Zn17V6O32 [P-1, No. 2]; a learned potential, quasi-harmonic to first order, on a structure that the potential relaxed and DFT didn't; MLIP-predicted CLTE at T = 300 K, averaged over the three axes 11.0 ppm/°C; mean αL (ML potential, 300–1000 K) 12.4 ppm/°C; mean Grüneisen constant at 300 K using a machine-learned force field 1.45; thermal pressure coefficient αK_T at 300 K (MLIP) 4.33 MPa/K
LuIrC2 [Amm2, No. 38]; a learned potential, quasi-harmonic to first order, on a structure that the potential relaxed and DFT didn't; MLIP-predicted CLTE at T = 300 K, averaged over the three axes 9.3 ppm/°C; mean Grüneisen constant at 300 K using a machine-learned force field 1.66; thermal pressure coefficient αK_T at 300 K (MLIP) 4.10 MPa/K; a-axis CTE at 300 K (MLIP) 23.9 ppm/°C; b-axis CTE at 300 K (ML potential) -2.4 ppm/°C; αc (300 K, MLIP) 6.5 ppm/°C
Li2NiO2 [P-3m1, No. 164]; a learned potential, quasi-harmonic to first order, on a structure that the potential relaxed and DFT didn't; MLIP-predicted CLTE at T = 300 K, averaged over the three axes 14.4 ppm/°C; mean Grüneisen constant at 300 K using a machine-learned force field 1.47; thermal pressure coefficient αK_T at 300 K (MLIP) 5.29 MPa/K; a-axis CTE at 300 K (MLIP) 11.5 ppm/°C; b-axis CTE at 300 K (ML potential) 11.5 ppm/°C; αc (300 K, MLIP) 20.2 ppm/°C
Zr3B4C [R-3m, No. 166]; a learned potential, quasi-harmonic to first order, on a structure that the potential relaxed and DFT didn't; MLIP-predicted CLTE at T = 300 K, averaged over the three axes 5.0 ppm/°C; mean αL (ML potential, 300–1000 K) 6.5 ppm/°C; mean Grüneisen constant at 300 K using a machine-learned force field 1.41; thermal pressure coefficient αK_T at 300 K (MLIP) 3.60 MPa/K; a-axis CTE at 300 K (MLIP) 4.6 ppm/°C; b-axis CTE at 300 K (ML potential) 4.6 ppm/°C